Calculated properties

RPBE run on hexagonal cobalt in P6₃/mmc, no. 194, stretched equally in all directions within (101̄0), thickness unconstrained (remark: past the first instability in PBEsol) finished: true stress averaged over the two in-plane directions at ε_biax = 8% = 17.0 GPa, true stress averaged over the two in-plane directions at ε_biax = 8.5% = 17.2 GPa, true stress averaged over the two in-plane directions at ε_biax = 9% = 17.0 GPa, true stress averaged over the two in-plane directions at ε_biax = 9.2% = 15.0 GPa, true stress averaged over the two in-plane directions at ε_biax = 9.5% = 15.4 GPa, true stress averaged over the two in-plane directions at ε_biax = 10% = 16.0 GPa
HSE06-D3(BJ)//r2SCAN+rVV10 run on LiF(100), ligand transfer F* + SiBr(CH3)3 → Br* + SiF(CH3)3, which hands Br to a top Li atom (originally bonded to 5 F), 1.18 nm² cell (remark: r2SCAN+rVV10 missed its lab check on barriers) finished: energy barrier from the adsorbed state = 1.31 eV, ETS relative to the separated reactants = 0.72 eV, reverse barrier from the adsorbed products = 0.76 eV
HSE06 + transition-state theory with a kT/h prefactor run on oxygen vacancy close to the interface between SiO₂ and the polar faces of 4H-SiC (model 4), 3.3 Å into the amorphous SiO2 from interface 1, the Si face, (0001), of 4H-SiC against SiO2, total charge 0, reaction: Si-Si + a free H atom → Si• + H-Si, or a bridge of H (remark: one path at one site in one model; may include a change elsewhere in the stack; not checked against measurements) finished: base-10 logarithm of the reverse rate constant (s⁻¹) including zero-point energy at 125 °C = -13.0, base-10 logarithm of the reverse rate constant (s⁻¹) including zero-point energy at 400 °C = -2.2
rev-vdW-DF2 run on solid Li2(C11H26N3)2 (C11H26N3 has SMILES CN(C)CCN(C)CC[N-]C(C)(C)C), type: molecular crystal, space group: P21/c, Z (primitive): 4, model: ordered (actual crystal disordered) finished: dens. = 1.031 g/cm^3, unit-cell length along the unique axis = 9.485 Å
r2SCAN with HSE06 band edges run on ordered inverse spinel zinc orthostannate in P4₁22, no. 91, Ni(Zn), lattice site of multiplicity 4 and Wyckoff letter a, bonded to 6 O, bond lengths averaging 2.13 Å (remark: a further charge may be stable; this method missed its lab check) finished: upper limit of the stable charge-state range = 2 e, lowest stable charge state q = 0.00 e
r2SCAN run on a-InGaO (In:Ga = 1:2), Ga atom (bonded to 5 O; 3.56 Å from the defect) at an O vacancy (charge 0; the missing O was bonded to 1 In and 2 Ga; nearest metals Ga at 1.5 Å, In at 1.9 Å, Ga at 2.4 Å, In at 3.2 Å and Ga at 3.6 Å) (remark: not checked against measurements; a learned potential made the glass; with the core hole its sign may differ) finished: initial-state Ga 1s core-level shift (CLS) from the mean Ga binding energy in the defect-free film = 0.24 eV, Ga 1s binding energy shift in the initial-state approximation, relative to the same atom without the defect = 0.02 eV
HSE06 run on an In dangling bond (backed by two P and one O) near the interface of HfO2 on In-terminated InP(001), 1.0 Å into the InP from interface 2, the lower cation-terminated (001) face of InP against HfO2 (remark: one site in one model; one charge is only metastable; the carrier is trapped on other atoms nearby; this method failed its lab check on Si and SiC) finished: thermodynamic charge transition level ε(+1/-1) referenced to the InP valence band maximum = 1.80 eV, energy from the +1/-1 defect transition level up to the InP CBM = -0.47 eV, E(+1/-1) − EV, with EV of amorphous HfO₂ = 3.33 eV, thermodynamic transition level (+1/-1), energy below the conduction band minimum of amorphous HfO₂ = 2.22 eV
RPBE//rev-vdW-DF2 run on RhH(PF₃)₄* → Rh(PF₃)₄* + H* on Rh(111) already carrying 5.7 × 10¹⁴ CO/cm², slab area 1.57 × 10⁻¹⁴ cm² per cell (remark: any barrier to entering the layer is left out) finished: transition-state energy referenced to the vapour-phase reactant = 2.50 eV
TASK run on near-interface V_Si in a SiO₂/Si₀.₇₅Ge₀.₂₅(110) stack (Si₀.₇₅Ge₀.₂₅ strained to Si), distance into Si₀.₇₅Ge₀.₂₅ from interface 1: 2.9 Å, first coordination shell of 2 Ge and 2 Si (remark: one site in one model; a metastable level in HSE06; includes a wider rearrangement of the stack; the carrier is trapped on other atoms nearby; its rebonding leaves an atom further out short of a bond; not converged with the cell's size; the same calculation in HSE06 missed its lab check) finished: thermodynamic charge transition level ε(0/-1) referenced to the Si₀.₇₅Ge₀.₂₅ valence band maximum = 0.66 eV
r2SCAN+rVV10 run on amorphous SiOCN with 11 at.% H (Si₄₀O₄₀N₁₈C₁₀H₁₄ model), reaction Si-N + HBr → Si-Br + H-N of one molecule with one Si-N bond, at one Si–N bond (1.69 Å) chosen for its low-lying transition state, where the attacked Si has 2 O and 2 N neighbors and the leaving N has 1 H and 2 Si, at 117° and 135° to the bond (remark: this method missed its lab check on reaction energies; the glass is a bond-switching model; the attacked bond doesn't fully break) finished: energy change on reaction, starting from the free gas and the gas-free glass (negative when favoured) = -0.46 eV
r2SCAN+rVV10 run on crystalline SiO₂ in the α-cristobalite form, (101) face, with 4.9 F atoms/nm², ligand transfer F* + CH3COOH → CH3COO* + HF, which hands CH3COO to a top Si atom (originally bonded to 3 O and 1 F), periodic surface cell, 1.63 nm² in area finished: O-Si distance of the newly formed bond in the product = 1.64 Å
LAK on r2SCAN geometries run on In-Ga-Zn oxide (amorphous, 2:3:1 metal atomic ratio), Ga atom (bonded to 4 O; 3.88 Å from the defect) at an O vacancy (charge 0; the missing O was bonded to 1 In and 2 Ga; nearest metals Ga at 1.6 Å, In at 1.7 Å, Ga at 2.2 Å, Zn at 2.9 Å and In at 3.1 Å) (remark: such values missed their lab check; a learned potential made the glass) finished: gallium-71 quadrupolar coupling C_Q = -23.8 MHz
PBEsol run on cubic tungsten in Pm3̄n, no. 223, A15 structure, uniaxial tension along [111], all other stress components relaxed (remark: not checked against measurements; the structure may change to another form before the highest stress; the functionals may not fail in the same way) finished: engineering strain at the peak of the tensile stress–strain curve = 35 %
HSE06 on r2SCAN geometries run on In-Ga-Zn oxide (amorphous, 2:1:3 metal atomic ratio), O atom (bonded to 1 In, 1 Ga and 2 Zn; 2.98 Å from the defect) at an O vacancy holding two H (charge 0; as two H on metals; the missing O was bonded to 3 In and 1 Zn; nearest metals In at 2.0 Å, In at 2.1 Å, Zn at 2.5 Å, In at 2.6 Å and Zn at 3.2 Å) (remark: such values missed their lab check; a learned potential made the glass) finished: ¹⁷O QCC (C_Q) = 3.68 MHz
HSE06 run on antiferrodistortive strontium titanium oxide, Mg(Ti)-Hᵢ, charge 0, spin 1/2, about C1 symmetry, nucleus: O with 2 Ti at 1.92 to 2.05 Å and 2 Sr at 2.66 to 2.69 Å, 2.55 Å from the atom with the most spin (remark: this charge is never the stable one; some of the distortion may be the host's own) finished: Fermi contact hyperfine coupling a_iso of ¹⁷O = -21.3 MHz, ¹⁷O anisotropic hfi parameter (A∥ − a)/2 = -23.2 MHz, CQ(¹⁷O) = -2.54 MHz, electric field gradient asymmetry parameter = 0.61, atomic spin population (Voronoi partitioning) = 0.139 electrons, l = 0 projected spin population in the atom's PAW sphere = 0.004 electrons
BEEF-vdW on rev-vdW-DF2 geometries run on bare Ni(111), ordered monolayer of the carboxylic acid C12H24O3 (R-COOH → RCOO* + ½ H2, R = 11-hydroxyundecyl), 4.81 molecules per nm², 1 per cell (remark: this kind of calculation missed its lab check; such changes were mostly too negative) finished: coating-induced work function change = -2.00 eV
HSE06 run on Ge self-diffusion in bulk diamond-cubic Ge, charge 0 (remark: not checked against measurements) finished: VFE of Ge = 3.46 eV, Ge self-interstitial formation energy = 3.77 eV
r2SCAN ΔSCF run on 4H-silicon carbide, Cl(C)-P(Si), 4H polytype, charge +2, on the C site with 4 Si at 1.89 Å and the Si site with 4 C at 1.89 to 1.90 Å, atom: C with 1 P at 1.80 Å and 3 Si at 1.91 to 1.92 Å, 1.8 Å from the defect (remark: such values missed their lab check) finished: carbon 1s core-electron binding energy minus its value at the same site in the defect-free lattice = 1.36 eV, C 1s binding energy minus its site-averaged value in the defect-free lattice = 1.34 eV, initial-state term of ΔEB(C 1s) (defective minus perfect crystal, same site) = 1.49 eV, final-state term of the C 1s CLS (referenced to the equivalent site in the defect-free bulk) = -0.13 eV
r2SCAN ΔSCF on r2SCAN+rVV10 geometries run on hydroxylated MgO(111) (13.1 bridging OH/nm²), C atom (in C5H5MgO3; bonded to H, O and 2 C; one of 2 alike) of the adsorbed product of the step O-Mg(C5H5)* + O3 → O-Mg(C5H5O3)* (earlier: MgCp2 binds at O-H and loses Cp as CpH), surface coverage 1.09 nm⁻² (remark: not checked against measurements; the product may have lower forms) finished: C 1s XPS chemical shift vs. C bonded to H, 2 C and Mg in gaseous Cp2Mg = -0.64 eV, initial-state C 1s core-level binding-energy shift (reference: C bonded to H, 2 C and Mg in gaseous MgCp2) = -0.12 eV, final-state effect on the C 1s BE shift, referenced to C bonded to H, 2 C and Mg in the gas-phase MgCp2 molecule = -0.52 eV
HSE06 ΔSCF on r2SCAN geometries run on amorphous Ga2O3, hydroxyl's O at interstitial H (charge -1; with two electrons trapped on metals) (remark: a learned potential made the glass; without the cell's charged background, about 0.2 eV higher per unit of positive charge; some sites may ionize in a larger cell; most sites include a lasting rearrangement of the glass) finished: mean O 1s core-level binding-energy shift over 34 sites (relative to the O mean in the defect-free film) = 0.71 eV, O 1s core-level shift (CLS) from the mean O 1s BE of the defect-free film, minimum across 34 sites = -0.19 eV, ΔBE(O 1s) relative to the O mean in the defect-free film (max of 34 sites) = 1.95 eV, mean O 1s core-level binding-energy shift over the 29 sites bonded to 2 Ga (relative to the O mean in the defect-free film) = 0.77 eV, mean O 1s core-level binding-energy shift over the 3 sites bonded to 3 Ga (relative to the O mean in the defect-free film) = 0.51 eV
r2SCAN+rVV10 run on Ir(111) with 0.25 ML of O in fcc hollows, (2×2), gain peak (mostly the symmetric C-H stretch of CH3 bonded to Pt) in the infrared difference spectrum (after less before, reacting groups only, field normal to the surface, 20 cm-1 line width) of the step Pt(MeCp)Me3 → C9H15Pt* + H* (Pt(MeCp)Me3 dissociates at a C-H bond of the ring's methyl), computational cell 1.0 nm² in area (remark: such values missed their lab check in r2SCAN+rVV10; the product may have lower forms) finished: harmonic vibrational frequency = 3024 cm-1
HISS run on CuAu-I ordered InGaAs₂, Pd(Ga), spin state with total moment 1 μB for defect charge 0 and 0 μB for defect charge -1 (remark: such values missed their lab check) finished: Franck–Condon energy EFC in final charge state 0, from the ground-state geometry of initial charge state -1 = 0.18 eV, Huang–Rhys factor on the q = 0 potential energy surface, starting from the q = -1 structure = 18, effective phonon energy at charge 0, 0/-1 configuration coordinate = 10 meV, Franck–Condon energy EFC in final charge state -1, from the ground-state geometry of initial charge state 0 = 0.14 eV, Huang–Rhys factor on the q = -1 potential energy surface, starting from the q = 0 structure = 15, effective phonon energy at charge -1, 0/-1 configuration coordinate = 8 meV
r2SCAN run on cubic boron nitride in F4̄3m, no. 216, Si interstitial migration, path: the lowest for long-range travel, charge +2 (remark: not checked against measurements) finished: diffusion energy barrier = 4.55 eV
HISS run on O dangling bond (back-bonded to two Al atoms) with added H near the amorphous Al₂O₃/monolayer WSe₂ interface, within non-crystalline Al₂O₃, 1.5 Å from interface no. 1 (remark: one site in one model; includes a wider rearrangement of the stack; a lower structure may be missing; not checked against measurements) finished: energy released on binding a free H atom, with the defect in charge state 0 both before and after = 5.39 eV